Simulation summary

Q: What does HSE06 + transition-state theory with a kT/h prefactor give for a Ge dangling bond bonded to two Si atoms and one Ge atom near the interface between SiO2 and fully relaxed Si0.5Ge0.5(001) (0.5 Å into the Si0.5Ge0.5 from interface 2, total charge 0, reaction: Ge-H + NH3 → Ge-NH2 + H2) (remark: one path at one site in one model; the bonds that change differ from those named; an end point may not be fully relaxed; not checked against measurements)?
A: The lg(kf/s⁻¹), ZPE-corrected, at 125 °C is -4.5, the lg(kf/s⁻¹), ZPE-corrected, at 400 °C is 2.8, the log10 of the ZPE-corrected reverse rate constant in s⁻¹ at 125 °C is 10.3 and the log10 of the ZPE-corrected reverse rate constant in s⁻¹ at 400 °C is 11.6.

Q: What does PBE0-D3(BJ)/SMD//B3LYP-D4 give for the aqueous oxidation of the Si-H bond of Si-H on the dimer of a nine-atom cage cut from Si(100) and capped with H (a cluster model of silicon) by ClO⁻ (3 additional explicit water molecules, 1 M etchant, stepwise oxidation) (remark: this method missed its lab check)?
A: The Gibbs free energy of association of the separated reactants into the reactant complex at 25 °C is 31.1 kJ/mol, the free energy of the Si–O bond-forming transition state TS1 relative to the isolated reactants at 25 °C is 50.6 kJ/mol, the free energy ΔG of the reaction intermediate referenced to infinitely separated reactants (adduct, 25 °C) is 45.3 kJ/mol, the ΔG(TS2) relative to separated reactants at 25 °C, H–O forms, Si–H breaks and O–Cl breaks is 70.2 kJ/mol and the relative free energy of the product complex (PC) at 25 °C, with the sum of the isolated reactants set to zero is -357.5 kJ/mol.

Q: What does r2SCAN give for W substituting for Sc at the Σ3 (112)[1-10] symmetric tilt grain boundary in L1_2 Al3Sc (most compressed Sc substitutional site, solute coverage 1/1.64 nm⁻²) (remark: not checked against measurements)?
A: The energy change on moving the solute from a substitutional site in bulk Al3Sc to the segregation site is -1.23 eV.

Q: What does ωB97M(2) with measured sublimation enthalpies give for the reaction Cu(P(CH3)3)(acac)(g) + Al(CH3)3(g) → Cu(s) + Al(acac)(CH3)2(g) + P(CH3)3(g) + CH3(g) (acac: acetylacetonate) (remark: the same calculation in ωB97M-V missed its lab check)?
A: The heat of reaction at 298 K (ΔH) is -0.26 eV.

Task: estimate the PBEsol ΔSCF on r²SCAN geometries result for the (N_O–Sn_Hf) defect complex in monoclinic hafnium oxide (charge +1, on the O site with 3 Hf at 2.04 to 2.14 Å, atom: N with 1 O at 1.51 Å, 1 Sn at 2.11 Å and 2 Hf at 2.20 Å, part of the defect) (remark: such values missed their lab check).
Answer: N 1s XPS chemical shift vs. N on the O site (q = -1) 2.92 eV

Q: What does r²SCAN+rVV10 give for the reaction Si-CH3 + CH3OH → Si-OCH3 + CH4 of one molecule with one Si-CH3 bond in organosilica glass (SiCOH) with equimolar CH3 and Si (model composition Si22C22O33H66) (at the transition state for a single 1.84 Å bond selected for its low TS energy, attacked Si coordinated by 3 O and 1 C, leaving C by 3 H and 1 Si at 111°, 111° and 112° to that bond) (remark: the glass is a bond-switching model)?
A: The imaginary frequency ν‡ with the rest of the glass network frozen is 887 cm^-1, the distance between the attacked Si and the leaving C is 2.13 Å, the distance between the attacked Si and the O of the molecule is 1.88 Å, the interatomic distance between the reacting molecule's O and the migrating H is 1.31 Å and the distance between the leaving C and the transferred H is 1.29 Å.

Q: What does PBEsol ΔSCF on r²SCAN+rVV10 geometries give for a Cl atom (in Cl2Zr; bonded to Zr, and to Si of the surface) of reacted ZrCl4 (split into Cl2Zr (on N and Si) and 2 × Cl (on Si)) on β-Si3N4 (10-10) surface without adsorbates (surface coverage 0.76 nm⁻²) (remark: not checked against measurements; other products may be lower)?
A: The Cl 2p3/2 binding energy shift relative to Cl bonded to Zr in gas-phase ZrCl4 is 0.45 eV.

Task: estimate the r²SCAN+rVV10 on rescaled r²SCAN geometries result for the V_N–C complex in trigonal Ta2N (ditantalum nitride) (#162) (minimum-energy site among the crystallographically distinct N positions) (remark: not checked against measurements; the lowest interstitial has a host atom off its site, which may take a high barrier to reach; in the undisturbed crystal it would dissolve less, bind to vacancies more strongly and perhaps move faster).
Answer: log₁₀ cv for 50% C trapping at 100 °C (cv in vacancies per host atom) -30.2, log₁₀ cv for 50% C trapping at 400 °C (cv in vacancies per host atom) -16.7 and log₁₀ cv for 50% C trapping at 800 °C (cv in vacancies per host atom) -10.3

Q: What does r2SCAN give for interstitial H near the interface of Al2O3 on cation-terminated In0.5Ga0.5As(001) (0.6 Å into the amorphous Al2O3 from interface 1, the upper cation-terminated (001) face of In0.5Ga0.5As against Al2O3, bonded to 1 O at charge +1, bonded to 1 O at charge -1) (remark: one site in one model; one charge is only metastable; the H stays a proton, with its electrons on the stack's own atoms; not converged with the cell's size; the same calculation in HSE06 missed its lab check)?
A: The +1/0 CTL relative to the In0.5Ga0.5As VBM is 1.40 eV.

Task: estimate the LAK on r²SCAN geometries result for GaAlAs2:C (P-4m2, 6.25% of As sites, [C] = 1.4×10²¹ cm⁻³) (chemically ordered alloy, periodic neutral impurities, r2SCAN lattice of the undoped host, spin-orbit coupling neglected) (remark: not checked against measurements).
Answer: depth of EF below the valence-band edge for rigid undoped-host bands with the same hole count 0.285 eV and density of states at the Fermi energy for a rigid-band model of the pristine host with equal hole density 7.7e+21 per eV per cm³

Task: estimate the r2SCAN result for the Mn_Mo-N_i pair in cubic Mo (molybdenum) (#229) (108-site cell, d_pair = 2.16 Å, 4 host neighbors in common, CN(N–Mo) = 5).
Answer: minimum N-Mo distance 1.92 Å

Task: estimate the HSE06-D3(BJ)//r²SCAN+rVV10 result for the etch step H(g) → H (on the site's neighbour Si), with none of the surface's bonds parted (the first reaction of H• near the Ge-Si back bond of (*Ge)(*Si)GeH2; once the site has reacted with 1 H2) on Si0.5Ge0.5(100)-(2×1), with one H on each dimer atom (near the site: one Si that starts bonded to Si at 2.35, Si at 2.37, Si at 2.38 and Ge at 2.39 Å, 1.22 nm² cell) (remark: not checked against measurements; one random arrangement of the alloy).
Answer: energy of the product state with respect to the non-interacting reactants -0.61 eV

Task: estimate the binary-encounter-Bethe (BEB) theory on G0W0 levels//ωB97X-D3(BJ) result for gaseous SbCl3(OMe2) (name: trichloro(dimethyl ether)antimony) (remark: not checked against measurements).
Answer: electron-impact total ionization cross section (TICS) at 100 eV 21.8 Å², electron-impact total ionization cross section (TICS) at 200 eV 16.9 Å², electron-impact total ionization cross section (TICS) at 500 eV 9.70 Å² and electron-impact total ionization cross section (TICS) at 1000 eV 5.82 Å²

Task: estimate the ωB97M-V/SMD//B3LYP-D4 result for the Si(OH)3-OB(OH)2 + H2F3⁻ reaction in water (Si–O cleavage, borosilicate glass cluster model) (3 additional explicit water molecules, 1 M etchant, associative mechanism) (remark: this method missed its lab check; the change with temperature is unreliable).
Answer: ΔG‡ at 80 °C (maximum rise in G from the reactants or any prior minimum) 45.5 kJ/mol and log10 of the per-bond transition state theory rate in s⁻¹ at 80 °C in 1 M etchant 6.1

Q: What does HSE06 give for Mo_Zn in ZnO (zinc oxide) (net spin moment: 1 μB for charge +3, 2 μB for charge +2) (remark: from an extrapolated curve; such barriers missed their lab check, and real ones can be far lower)?
A: The classical electron capture barrier at charge +3 from the configuration coordinate diagram is 0.03 eV and the height of the crossing point above the initial-state minimum in the configuration coordinate diagram, hole capture at q = +2 is 0.00 eV.

Q: What does LDA give for an antiparallel CdCl2/ZrSe2 heterobilayer (CdCl2 on top) in AbC CbA stacking (site order bottom to top, uppercase = anion, coherently strained layers) (remark: not checked against measurements)?
A: The ΔE vs. AbC AcB stacking is 55.89 meV per unit cell, the interlayer spacing d (between the facing atomic planes) is 3.544 Å and the electrostatic potential step Δφ across the slab (vacuum above minus below) is 109.6 mV.

Q: What does r2SCAN give for a (V_O + 2H) defect near the interface of GeO2 with the Ge(001) substrate (0.4 Å from interface 1 on the amorphous GeO2 side) (remark: one site in one model; not checked against measurements)?
A: The total energy gain from adding 2 free H atoms, charge state +2 throughout is 5.78 eV, the total energy gain from adding 2 free H atoms, charge state +1 throughout is 5.24 eV, the total energy gain from adding 2 free H atoms, charge state 0 throughout is 5.36 eV, the energy released on binding 2 free H atoms, EF = E_VBM of Ge is 5.36 eV, the binding energy relative to 2 atomic H (positive if bound), Fermi level at the center of the Ge bandgap is 5.36 eV and the Eb relative to 2 isolated H atoms (Eb > 0 if bound), EF at the conduction band minimum of Ge is 5.36 eV.

Task: estimate the DD-PBE0 on HSE06 geometries result for the (Hf_In–Zn_In) defect complex in bixbyite indium oxide (#206) (charge +1, spin 1/2, on the In site with 6 O at a mean 2.19 Å and the In site with 6 O at a mean 2.19 Å, about C1 symmetry, nucleus: O with 1 Zn at 2.08 Å and 3 In at 2.24 to 2.43 Å, with the most spin) (remark: a lower, rearranged state exists).
Answer: ¹⁷O isotropic hyperfine coupling constant -45.2 MHz, ¹⁷O anisotropic HFCC A_aniso (A∥ = A_iso + 2A_aniso) -80.2 MHz, CQ(¹⁷O) -9.33 MHz and Voronoi atomic spin population ρ 0.515 electrons

Task: estimate the LDA on r²SCAN+rVV10 geometries result for a polar Pca2_1 ZrO2(001) slab between the B faces of two ZrB2(0001) electrodes shorted together (sharp-interface monodomain model, 8 cation planes, ZrB2 (AlB2 prototype) strained to the film's in-plane cell, cubic fluorite reference for P) (remark: the same calculation in r2SCAN+rVV10 missed its lab check; includes any change in the interface's bonding).
Answer: ferroelectric modulation of the electron barrier height (polarisation away from minus towards the electrode) -0.46 eV

Task: estimate the r2SCAN result for an O atom (bonded to 2 Ga and 1 Zn; 2.36 Å from the defect) at an O vacancy holding two H (charge +2; as one H on metal and a hydroxyl; the missing O was bonded to 2 Ga and 1 Zn; nearest metals Ga at 1.7 Å, Ga at 1.9 Å, Zn at 2.3 Å, Zn at 2.7 Å and Ga at 3.4 Å) in amorphous Ga-Zn-O with Ga:Zn = 1:1 (remark: not checked against measurements; a learned potential made the glass; without the cell's charged background, about 0.2 eV higher per unit of positive charge; with the core hole its sign may differ).
Answer: initial-state O 1s binding energy relative to the average for oxygen in the defect-free film 0.40 eV and initial-state chemical shift of the O 1s XPS binding energy from the same atom's defect-free value 0.23 eV

Task: estimate the r²SCAN+rVV10 result for an O dangling bond (backed by one Si) with added H near the interface of amorphous SiO2 on monolayer MoS2 (0.8 Å from interface 2 on the amorphous SiO2 side) (remark: one site in one model; shallow levels aren't counted; a lower structure may be missing).
Answer: energetically favored charge state across the whole bandgap of monolayer (ML) MoS2 0.00 e

Q: What does HSE06-D3(BJ) on r²SCAN+rVV10 geometries give for one N atom on free-standing monolayer h-BN with a four-atom hole (one B and its three neighbours) (remark: r2SCAN+rVV10 missed the one such barrier measured; bonds of the sheet break open; changing places with one of the sheet's atoms may be far easier; partly strain, at r2SCAN+rVV10's lattice constant)?
A: The energy at the translocation transition state referenced to the gas-phase atom is -6.53 eV, the through-sheet TS energy relative to ½ N2 is -1.66 eV and the transmission transition-state energy referenced to the adsorbed atom on the undefected layer is -6.33 eV.

Task: estimate the HSE06 result for Ni_Si in 3C-silicon carbide (#216) (3C polytype, charge +1, spin 1/2, about C3v symmetry, nucleus: C with 4 Si at 1.89 Å, 4.78 Å from the atom with the most spin, mean of 3 alike).
Answer: carbon-13 contact hyperfine coupling 4.59 MHz, dipolar part of the ¹³C hyperfine interaction, (A∥ − A_iso)/2 0.66 MHz, Voronoi atomic spin population ρ 0.004 electrons, s-projected spin magnetization within the atom's PAW sphere 0.001 electrons and p-projected spin magnetization within the atom's PAW sphere 0.002 electrons

Q: What does a mean-field microkinetic model on rev-vdW-DF2 (worse than guessing on published processes) give for thermal Rh ALD on Rh(100) with [Rh(hfac)(CO)2] as precursor and N2H4 as co-reactant (doses: 10 Pa for 2 s then 100 Pa for 10 s, with 5 s purges, hfac: hexafluoroacetylacetonate) (remark: this model missed its lab check; the model has no sink for the precursor's carbon, so any that stays limits growth; self-limited growth)?
A: The net Rh GPC at 400 °C is 1.0 atoms/nm².

Task: estimate the RPBE result for Ti substituting for Si at the coincidence interface of tetragonal MoSi2(110) with Ta-terminated WC-type TaN(0001) (one solute atom per 0.71 nm², matched at 4:9 surface cells, rotated by 0.1°, TaN strained by 2.8% and 2.5%) (remark: not checked against measurements; an idealized interface, with no sites tried inside the TaN).
Answer: minimum segregation energy over all sites, relative to a substitutional site in bulk MoSi2 (negative if bound) -1.03 eV

Q: What does RPBE on r²SCAN geometries give for Zr_Si in tetragonal MoSi2 (molybdenum disilicide) (#139) (element-rich limits at μi = μi(pure element) or where a vacancy formation energy reaches zero, other compounds neglected) (remark: not checked against measurements; may not be converged with the cell's size)?
A: The heat of solution of bulk zirconium at the Mo-rich limit is 1.23 eV and the heat of solution of bulk zirconium at the Si-rich limit is 1.92 eV.

Task: estimate the PW6B95-D3(BJ)//ωB97X-D3(BJ) result for the gas-phase oxidative addition Rh(C2H4)2(acac) + CH3OH → RhH(C2H4)2(CH3O)(acac) (acac: acetylacetonate) (remark: the same calculation in ωB97M-V missed its lab check on transition metals' reaction enthalpies).
Answer: ΔH_rxn at 298 K 101.0 kJ/mol

Q: What does r2SCAN give for a Ga atom (with a share of the trapped electrons; neighbours O at 1.90, 1.93 and 2.04 Å; nearest metal Ga at 2.51 Å; 2.11 Å from the defect) at an O vacancy holding one H (charge -1; as H on metal; the missing O was bonded to 3 Ga; nearest metals Ga at 1.6 Å, Ga at 2.1 Å, Ga at 2.2 Å, Zn at 3.2 Å and Ga at 3.6 Å) in amorphous Ga-Zn-O with Ga:Zn = 5:1 (remark: not checked against measurements; a learned potential made the glass; metals trap two of the electrons; without the cell's charged background, about 0.2 eV higher per unit of positive charge; with the core hole its sign may differ)?
A: The initial-state Ga 1s binding energy relative to the average for gallium in the defect-free film is 0.24 eV and the initial-state chemical shift of the Ga 1s XPS binding energy from the same atom's defect-free value is 0.20 eV.

Q: What does DD-r²SCAN give for the (Ge_La–Y_La) defect complex in hexagonal lanthanum oxide (#164) (lowest-energy configuration for each charge state) (remark: not checked against measurements)?
A: The relaxation volume ΔV_rel of the +1 charge state, Fermi energy at the valence band edge is -6.2 Å3, the ΔV_rel (q = +1, EF = EC) is -5.7 Å3, the dE_f/dε_∥ ((001) biaxial strain, tension positive, charge state +1, EF = E_VBM) is 353 meV/% and the dE_f/dε (uniaxial stress ∥ [100], tensile ε > 0, q = +1, EF = E_VBM) is 68 meV/%.

Task: estimate the binary-encounter-Bethe (BEB) theory on Hartree-Fock orbitals with an ωB97M-V threshold result for gaseous NbCl5(SMe2) (name: pentachloro(dimethyl sulfide)niobium) (remark: not checked against measurements).
Answer: electron-impact total ionization cross section (TICS) at 10 eV 0.0119 Å², electron-impact total ionization cross section (TICS) at 12 eV 0.379 Å², electron-impact total ionization cross section (TICS) at 15 eV 2.89 Å², electron-impact total ionization cross section (TICS) at 20 eV 9.50 Å², electron-impact total ionization cross section (TICS) at 30 eV 18.6 Å² and electron-impact total ionization cross section (TICS) at 50 eV 26.0 Å²

Q: What does HSE06 give for an As-site vacancy near the interface of Al2O3 atop As-terminated GaAs(001) (top interface Al2O3/GaAs(001) with As termination, no. 1, 0.7 Å on the GaAs side) (remark: one site in one model; one charge is only metastable; the defect moves or rebonds away from this site; includes a wider rearrangement of the stack; this method missed its lab check)?
A: The +1/0 CTL relative to the GaAs VBM is -0.01 eV.

Task: estimate the ωB97M-V/SMD//B3LYP-D4 result for the breaking of the Si-O bond in a cluster model of SiO2, SiF3-OSiH3, on reaction with F⁻ in the aqueous phase (1 extra explicit H2O, 1 M etchant, associative mechanism) (remark: this method missed its lab check; with so few waters the barrier may be far off).
Answer: contribution of the gas-phase electronic energy to Δ‡G at T = 25 °C 103.8 kJ/mol, continuum solvation contribution to the Gibbs energy of activation at 25 °C -31.3 kJ/mol, ZPE contribution to ΔG‡ at 25 °C -6.2 kJ/mol, thermal enthalpy term in the activation free energy at 25 °C -5.7 kJ/mol and entropic component of the activation free energy (−TΔS, 25 °C) 14.2 kJ/mol